First-principles data

DFT-HSE06 run on Cd2AuGaSe4 (Cm, monoclinic) finished: min[E_CB2(k) − E_CB1(k)] for k near the CBM (HSE06, up to 5 eV) = 1.59 eV